First-principles data

## gas-phase dissociation AlH3(NCMe) → AlH3 + MeCN, NCMe: acetonitrile
B2GP-PLYP-D3(BJ)//ωB97X-D3(BJ) results
remark: not checked against measurements
bond dissociation energy at 0 K: 0.87 eV